Simulation summary

1. BaTh2Au3Si3 in P-6m2, (0001) surface, another cut: PBE surface energy σ 0.9 J/m2